Calculated properties

AlCuSe4Zn2 (I-42m) / HSE06 / theoretical lowest direct bandgap: 2.24 eV